First-principles data

r2SCAN on HSE06 geometries run on w-AlN, Ti atom occupying an Al lattice site complexed with a Zn atom occupying an Al lattice site, spin-1/2 center with charge +1, near-Cs symmetry finished: N↑ − N↓ summed over all Al atoms = 0.00 electrons, N↑ − N↓ summed over all N atoms = 0.94 electrons, N↑ − N↓ summed over all Ti atoms = 0.00 electrons, N↑ − N↓ summed over all Zn atoms = 0.06 electrons
DD-PBE0 on HSE06 geometries run on alpha-Al2O3, C atom occupying an O lattice site complexed with a Si atom occupying an Al lattice site, charge state 0, total spin 1/2, approximate point group C1 finished: N↑ − N↓ summed over all Al atoms = 0.08 electrons, N↑ − N↓ summed over all C atoms = 0.74 electrons, N↑ − N↓ summed over all O atoms = 0.16 electrons, N↑ − N↓ summed over all Si atoms = 0.01 electrons